- dehydrated a-SiO2 (strained, exposed Si sites, 1.4 free OH nm⁻²), N atom (in C6H16HfN2; bonded to 2 C and Hf, and to Si of the surface) of reacted Hf(NEtMe)4 (split into C6H16HfN2 (on O and Si) and 2 × C3H8N (on Si)), coverage = 0.69/nm2: r²SCAN+rVV10 (remark: one small patch, and a learned potential made the glass; the surface is metastable, as it has a lower form; other products may be lower) shortest N-C bond distance 1.47 Å, longest N–C bond length 1.50 Å, bonded N–Hf distance 2.36 Å, bond length between adsorbate N and surface Si 1.77 Å, height h above the top non-H atom of the adsorbate-free slab -0.3 Å
- SiCl4 adsorbed on bare tetragonal W2N(001), of the β-Mo2N type, coverage 0.68 per nm², intact: r²SCAN+rVV10 (remark: the surface is metastable, as it has a lower form; at best metastable, as a reacted form is lower in r2SCAN+rVV10; a bond of the surface opens) net QTAIM charge of the adsorbate 0.04 e, ΔWF on adsorption 0.14 eV
- Pca21-phase ZrO2 in which Ge fills adjacent cation planes normal to a in turn, on 12.5% of the cation sites, cell and ions relaxed to zero stress, Zr28Ge4O64 cell, single-domain state, 1 along the long axis, 3 along P measured from the fluorite phase: DFT-HSE06 (remark: not checked against measurements) piezoelectric strain coefficient d33 -1.3 pm/V, piezoelectric strain coefficient d31 -4.8 pm/V, piezoelectric strain coefficient d32 -1.9 pm/V, piezoelectric strain coefficient d15 -3.9 pm/V, piezoelectric strain coefficient d24 8.5 pm/V, substrate-clamped piezoelectric response d33,f along c -3.20 pm/V
- wurtzite AlN, carbon dopant on a nitrogen site (CN), μ_tot(q = +4) = 1 μB, μ_tot(q = +3) = 0 μB: DFT-r2SCAN (remark: it has rearranged away from the named sites; one charge is never the lowest (negative U); the spin is unsure; a lower electronic state was found; an unsure charge correction; one charge would lose its carrier to a band; such values missed their lab check) luminescence band width at 0 K for capture of an electron by the defect with charge +4 0.55 eV
- Pd5InSe [P4/mmm], r2SCAN-relaxed structure: HSE06 + Boltzmann transport with a constant mean free path (remark: the same calculation in r2SCAN missed its lab check) 1/(e·abs(mean RH)) at 295 K 1.07 ×10²² cm⁻³, Hall mobility μH at 295 K per nanometer of mean free path 2.63 cm2/V·s
- Mg-Si co-doped wurtzite GaN with 16.7% Mg and 16.7% Si on the cation sites, (0001) growth plane, -2% biaxial strain, one quasi-random Ga32Mg8Si8N48 simulation cell, free of domain walls: DFT-r2SCAN (remark: the same calculation in r2SCAN+rVV10 missed its lab check) piezoelectric strain coefficient d33,f of a clamped thin film, normal to the film plane 1.43 pm/V
- bare, unpassivated (-111) surface of the monoclinic polymorph of HfO2, O atom (bonded to C, and to Hf of the surface; O-C 1.17 Å, O-surface Hf 2.48 Å; one of 2 alike) of intact adsorbed Mo(CO)6, coverage = 0.76/nm2: r²SCAN+rVV10 height h above the top non-H atom of the adsorbate-free slab 1.4 Å
- B-transfer step from adsorbed BBB to the Ir(211) surface, BBB* → B2* + B*: optB88-vdW//rev-vdW-DF2 (remark: not checked against measurements) reaction energy for separately adsorbed reactants and products -0.87 eV
- diamond-cubic Ge [Fd-3m], Mn on Ge's site, in its lowest form at each charge: DD-r²SCAN charge-state -2 relaxation volume, Fermi level pinned to the valence band edge 7.8 Å^3, relaxation volume in charge state -2 with the Fermi level at the conduction band minimum -7.7 Å^3, rate of change of the formation energy with equibiaxial tensile strain in (001), charge -2, Fermi level at the top of the valence band -47 meV/%, formation energy change per unit tensile strain under [110] uniaxial stress, q = -2, EF at the valence band maximum -23 meV/%
- gas-phase dissociative electron attachment e⁻ + GeMe2(OMe)2 → GeMe2(OMe)⁻ + OCH3: PBE0-D3(BJ)//ωB97X-D3(BJ) (remark: not checked against measurements) 0 K thermochemical threshold energy 2.38 eV
- SrAg2Ge2 [I4/mmm], r2SCAN-relaxed structure: DFT-PBEsol resistivity–mean free path product for transport along a, constant-λ approximation 18.9 ×10⁻¹⁶ Ω m², product of bulk resistivity and electron mean free path for current along c, with constant mean free path 11.4 ×10⁻¹⁶ Ω m², ρλ product (constant mean free path, from the direction-averaged conductivity) 15.5 ×10⁻¹⁶ Ω m²
- bare TiN(100) surface, surface Ti atom (bonded to 5 N, and to N of the adsorbate; level with the adsorbate-free surface's top heavy atom; one of 2 alike) beside the adsorbed product of the step HfCp(NMe2)3 → Hf(C5H5)(NMe2)2* + NMe2*, coverage = 0.86/nm2: PBEsol ΔSCF on r²SCAN+rVV10 geometries (remark: its lab check passed, but had no case like this; the program warned about the relaxation's electronic state; the product may have lower forms) binding energy offset of the titanium 2p3/2 photoemission peak from the substrate's own peak -0.03 eV
- F_Mo in the outermost atomic layer of Mo(110), off-site relaxation of F: RPBE on rescaled rev-vdW-DF2 geometries (remark: the same calculation in rev-vdW-DF2 missed its lab check on pure metals; metastable, as the impurity lies lower away from the site) F-for-Mo substitutional energy with μ(F) = E(HF, gas) − ½E(H2, gas) and μ(Mo) = E(solid Mo) per atom 0.04 eV, segregation energy ΔE_seg referenced to a like site 4.4 Å beneath the surface (negative values favour this site) -4.00 eV
- β-Si3N4, vacancy–magnesium defect pair (VN–MgSi), charge-state-specific ground-state geometry: DFT-HSE06 (remark: the supercell may bias an open shell's anisotropy; not checked against measurements) (-1/-2) charge transition level above the VBM at -1.5% hydrostatic volume change 4.461 eV, (-1/-2) charge transition level above the VBM at +1.5% hydrostatic volume change 4.263 eV, ε(-1/-2) − E_VBM at -2% biaxial (001) strain 4.710 eV, ε(-1/-2) − E_VBM at +2% biaxial (001) strain 4.046 eV, ε(-1/-2) − E_VBM for the lowest-energy orientation under [100] uniaxial stress at -1% strain 4.382 eV, ε(-1/-2) − E_VBM for the lowest-energy orientation under [100] uniaxial stress at +1% strain 4.289 eV
- adsorbed Al(CH3) on Co(0001): r²SCAN+rVV10//rev-vdW-DF2 (remark: the same calculation in rev-vdW-DF2 missed its lab check) formation energy E_f with respect to solid aluminum and gaseous CH4 and H2 -0.59 eV
- interstitial N2 molecule in a-InGaZnO of composition In:Ga:Zn = 3:2:1, vs. gas-phase N2, Fermi level set to the CB edge, site by a void, relaxed structure for q = 0: N2 molecule, zero metal coordination on each N: DFT-r2SCAN (remark: a learned potential made the glass; not checked against measurements; without dispersion; one site in one model) E^f (q = 0) 1.10 eV
- gas-phase reaction Ir(MeCp)(chd) + NH3 → Ir(NH2)(chd) + MeCpH, chd: 1,3-cyclohexadiene: PBE0-D3(BJ) modulus of the imaginary harmonic frequency of the transition structure 892 cm⁻¹, breaking N-H bond length in the transition state 1.470 Å, breaking Ir-C bond length in the transition state 3.022 Å, dTS(C-H), forming bond 1.255 Å, dTS(Ir-N), forming bond 2.053 Å
- substitutional S on the Al sublattice at the (211) twin boundary in θ-CuAl2, A = 0.74 nm² per solute: DFT-r2SCAN (remark: not checked against measurements; the solute relaxes over 1 Å off that site) impurity segregation energy at the most favourable site with respect to a substitutional lattice site in bulk CuAl2 (negative = exothermic) -0.37 eV
- InGaZnO4 [P2/m], vacancy of Ga, Ga and Zn ordered in rows, charge 0, spin 1/2, about C1 symmetry, nucleus: Zn with 5 O at 1.95 to 2.24 Å, 2.94 Å from the atom with the most spin: DFT-HSE06 (remark: the state is in doubt) ⁶⁷Zn quadrupolar coupling constant CQ 19.3 MHz, quadrupole asymmetry parameter 0.51, N↑ − N↓ in the atom's Voronoi cell 0.001 electrons, s-orbital spin population in the atom's PAW sphere -0.002 electrons, p-orbital spin population in the atom's PAW sphere -0.002 electrons, d-projected spin magnetization within the atom's PAW sphere 0.004 electrons
- Zn(C2H5)(acac)/Ni(111), acac: acetylacetonate: r²SCAN+rVV10//rev-vdW-DF2 (remark: the same calculation in rev-vdW-DF2 missed its lab check on binding energies; some starts fell apart, so it may be short-lived) adsorption Gibbs free energy ΔG_ads(T, p) at T = 200 °C and p = 10 Pa, harmonic approximation -1.00 eV, adsorption Gibbs free energy ΔG_ads(T, p) at T = 300 °C and p = 10 Pa, harmonic approximation -0.68 eV, adsorption Gibbs free energy ΔG_ads(T, p) at T = 400 °C and p = 10 Pa, harmonic approximation -0.37 eV
- Si(111):H (one H per top-layer Si), reaction Si-H* + ZrCl4 → Si-ZrCl3* + HCl (ligand exchange on a hydrogen-ended surface), periodic cell with a 1.15 nm² cross section: r²SCAN+rVV10 outward dipole moment of the cell at the transition state relative to the unreacted surface -0.19 e Å, transition-state Hirshfeld charge of the reacting silicon atom -0.11 e, transition-state Hirshfeld charge of the reacting hydrogen atom 0.03 e, transition-state Hirshfeld charge of the reacting zirconium atom 0.80 e, transition-state Hirshfeld charge of the reacting chlorine atom 0.00 e, Δμ⊥ per cell after the step vs. the surface before it (positive outward, any gas product removed) -0.03 e Å
- amorphous indium-zinc oxide (1:3 In:Zn), In atom (bonded to 5 O; 2.99 Å from the defect) at an O vacancy holding one H (charge -1; as H on metal; the missing O was bonded to 3 In and 1 Zn; nearest metals In at 1.7 Å, Zn at 2.0 Å, Zn at 2.2 Å, Zn at 2.7 Å and Zn at 3.0 Å): DFT-r2SCAN (remark: not checked against measurements; a learned potential made the glass; it may ionize in a larger cell; metals trap two of the electrons, and in HSE06 such forms are almost never as stable as charge +1; without the cell's charged background, about 0.2 eV higher per unit of positive charge; with the core hole its sign may differ) In 1s binding energy shift without final-state effects, relative to the In average in the defect-free film 0.28 eV, initial-state chemical shift of the In 1s XPS binding energy from the same atom's defect-free value 0.10 eV
- gaseous Ni(O)H, name: hydridooxonickel: B2GP-PLYP-D3(BJ)//ωB97X-D3(BJ) (remark: a ground state's spin is unsure) electronic energy of the S = 1/2 state relative to the S = 3/2 state 0.53 eV
- Al3V [I4/mmm], Al vacancy, D022 structure: DFT-PBEsol (remark: the same calculation in r2SCAN missed its lab check on diffusion in compounds) effective defect formation energy in the stoichiometric compound at 300 °C 1.83 eV
- Hf0.5Zr0.5O2 (Pca2₁) doped with Te at 12.5% of the cation sublattice, zero pressure, one Hf14Zr14Te4O64 SQS: DFT-r2SCAN average clamped static dielectric constant 29.3, static relative permittivity εr along the long axis a at constant strain 32.4, εb at fixed strain (static) 29.1, static dielectric constant parallel to the polarization axis c at constant strain 26.4
- polar Pca2₁ phase of HfO2 with 3.12 cat.% Ba and compensating vacancies on 1.56% of O sites, (001) film, +1% biaxial strain, Hf31BaO63 SQS cell, homogeneous polarization switching via the tetragonal phase: HSE06 on r²SCAN+rVV10 geometries (remark: the tetragonal structure is no minimum here, so the path may pass by others) theoretical electronic band gap (at the transition state) 5.73 eV
- SiH2(NH2) + H⁺ + 2e⁻ channel in the electron ionization of gas-phase SiH3(NH2): PBE0-D3(BJ)//ωB97X-D3(BJ) (remark: not checked against measurements) 0 K thermochemical threshold energy 17.27 eV
- vacuum-separated ZrO2 (101) slab containing 5 cation planes and constructed from the tetragonal structure (space group P42/nmc), Miller indices referred to a 3.6 × 3.6 × 5.2 Å cell, NH substituted for O, 2 per 45 Å² surface cell on each side: one-shot HSE06 on r²SCAN+rVV10 orbitals and geometries (remark: not checked against measurements) surface energy σ (mean of both faces, relative to the crystal and free NH3 and H2O at 0 K) 1.85 J m-2, E − E_ref (ref.: bulk monoclinic P21/c with isolated NH3 and H2O at 0 K) 621.2 meV per cation, energy of the uncleaved crystal above the bulk monoclinic phase (space group P21/c) 96.6 meV per cation, reaction energy relative to the bare film per O replaced by NH, with NH3 consumed and H2O released (negative if favorable) 0.977 eV
- α-Al2O3 [R-3c], Sb on Al's site, net spin 0 μB at charge 0 and 1 μB at charge -1: DD-r²SCAN mass-weighted displacement ΔQ between charge states 0 and -1 4.43 amu^½ Å, maximum displacement of any atom between the q = 0 and q = -1 geometries 0.36 Å
- electron attachment to an isolated P(NH2)2 molecule with dissociation into neutral P(NH2) and the NH2⁻ anion: CCSD(T)//ωB97X-D3(BJ) (remark: not checked against measurements; a ground state's spin is unsure) 0 K thermochemical threshold energy 2.54 eV
- single Al atom on free-standing ML 1T-PtSe2 with a top-bottom Se vacancy pair at the shortest possible separation: HSE06+rVV10 on r²SCAN+rVV10 geometries (remark: not checked against measurements; leaving the opening costs more) barrier to cross the sheet from its landing position 0.90 eV
- amorphous gallium-zinc oxide (1:2 Ga:Zn), Ga atom (neighbours O at 1.82, 1.87 and 1.88 Å; nearest metal Zn at 2.85 Å; 1.79 Å from the defect) with the most spin in its sphere at an O vacancy (charge +1; the missing O was bonded to 1 Ga and 2 Zn; nearest metals Zn at 1.4 Å, Ga at 1.8 Å, Zn at 3.0 Å, Zn at 3.3 Å and Ga at 3.4 Å): HSE06 on r²SCAN geometries (remark: not checked against measurements; a learned potential made the glass; this method's Ga and In couplings were 30 to 70% too small in two measured radicals; the isotropic part lacks core polarization; this form is never the stable one in HSE06) ⁶⁹Ga Fermi-contact hyperfine constant 1995 MHz, principal value of A(⁶⁹Ga) with the smallest magnitude 1919 MHz, principal ⁶⁹Ga hyperfine coupling constant of intermediate magnitude 1920 MHz, largest-magnitude principal value of the ⁶⁹Ga hyperfine tensor 2147 MHz